In₂Al₂AsSb₃ (Pmm2)
functional: r2SCAN+D3(BJ)-ATM
ΔH_f: -0.26 eV/atom

Ti₃Pd intermetallic (I4/mmm)
functional: PBEsol
ΔH_f: -0.25 eV/atom

gadolinium rubidium thallium sulfide Gd₃Rb₂TlS₆ (C2/m)
functional: PBEsol
ΔH_f: -1.78 eV/atom

LaAg2Si2 (I4/mmm)
functional: PBEsol
ΔH_f: -0.54 eV/atom

SnGe5Se5Te (P3m1)
functional: r2SCAN
ΔH_f: -0.17 eV/atom

yttrium antimonide YSb (P6₃/mmc)
functional: BLYP
remark: doubtful: it relaxed to a cell whose proportions differ from the given one's by over 8%
ΔH_f: -1.04 eV/atom
lab value: YSb (NaCl type, Fm-3m): formation enthalpy -53 kcal/mol

Cr₃ReFe₂Al₂ intermetallic (Fmmm)
functional: optB88-vdW
remark: doubtful: it includes the strain energy of another functional's geometry
ΔH_f: -0.03 eV/atom

Mo₂CSi (Imm2)
functional: HSE06
ΔH_f: 0.09 eV/atom

MgPtO3 (Cmcm)
functional: r2SCAN
ΔH_f: -1.51 eV/atom

Au₅ZnAl₂ intermetallic (Cmmm)
functional: LDA
remark: doubtful: it includes the strain energy of another functional's geometry
ΔH_f: -0.29 eV/atom

vanadium boride VB₃ (R3̄m)
functional: HSE06
remark: doubtful: it includes the strain energy of another functional's geometry
ΔH_f: -0.44 eV/atom

TiNbWAl intermetallic (I4/mmm)
functional: r2SCAN
ΔH_f: -0.25 eV/atom

CoAu2In2 (P3m1)
functional: HSE06
remark: doubtful
ΔH_f: -0.16 eV/atom

yttrium aluminum nitride Y₆Al₂N (Fm3̄m)
functional: MS-B86bl
ΔH_f: -0.56 eV/atom

tantalum titanium nitride Ta₂TiN₃ (P6₃/mmc)
functional: PBEsol
ΔH_f: -1.29 eV/atom

Ga₅N₂P₂As (Imm2)
functional: r2SCAN
ΔH_f: -0.34 eV/atom